Calculated properties

* cubic antiperovskite Mg3SbN: a search for surface states (r2SCAN+rVV10) (remark: may differ on a face or cut of like energy) calculated total in-gap energy width of surface states 0.04 eV, calculated in-gap extent of occupied surface states above the bulk VBM 0.00 eV, calculated extent of unoccupied surface states into the band gap 0.04 eV